Simulation summary

Q: What does revTPSS give for In3NAs2 (P3m1)?
A: The electronic density of states near the Fermi level (within about 0.4 eV) is 0.118 states/eV per atom.

Q: What does r2SCAN meta-GGA give for the (0001) face of ruthenium (Ru) (slab thickness = 6.4 Å)?
A: The electronic density of states near the Fermi level (within about 0.2 eV) is 0.864 states/eV per atom.

Task: estimate the DFT-LDA result for Vac(S) (q = 0) in wurtzite cadmium sulfide (P63mc) (S-rich environment, 36 atoms per supercell) (remark: doubtful: it includes the strain energy of another functional's geometry).
Answer: defect formation enthalpy ΔHf 3.35 eV

Task: estimate the MACE-MPA-0 (machine-learned potential) result for SrPbZrTiO6 (Pmm2).
Answer: cell volume per atom 14.0 A^3/atom

Q: What does MACE-MPA-0 (machine-learned potential) give for Ir(Pd) in CaPdBr6 (R-3) (on 1 of 4 sublattice sites)?
A: The substitution energy E_sub is -0.20 eV.

Q: What does r2SCAN+D3(BJ) give for Vac(Se) (q = 0) (next to 1 Hf and 2 Zr) in Hf2ZrSe6 (C2/m) (27 atoms per supercell) (remark: doubtful: the moment doesn't fit the electron count, so bands are partly filled on this k-mesh)?
A: The total spin moment ms of the cell is 1.12 Bohr magnetons and the highest spin magnetic moment among all atomic sites is 0.274 Bohr magnetons.

Q: What does DFT (PBE) give for K(i) (q = 0) in KNaSb2O6 (R3) (30-atom simulation cell, with respect to the elemental phases)?
A: The defect formation enthalpy ΔHf is -0.22 eV.

Q: What does PBE+D3(BJ) give for a sheet of WSSe (P-3m1) (3 layers) (remark: doubtful)?
A: The E_vac − E_CBM is 4.30 eV.

Q: What does HSE06@PBE give for a (110)-oriented film of MgZnO2 (~8 Å slab cut parallel to {100} of the cubic parent structure, with Sn occupying the outermost Zn sites)?
A: The ionisation energy is 5.54 eV.

Q: What does PBE+D3(BJ) give for a two-dimensional (2D) nanosheet of InAlSe2Te (Cm) (2-layer) (remark: doubtful)?
A: The electron work function is 5.28 eV.

Q: What does MACE-MPA-0 (machine-learned potential) give for the (0001) surface of Ti3Al (P63/mmc) (6.9 Å film)?
A: The surface energy σ is 1.72 J/m².

Task: estimate the PW91 result for the (001) face of silicon (Si) (10.9 Å slab, dangling bonds saturated with H).
Answer: ionisation energy 5.07 eV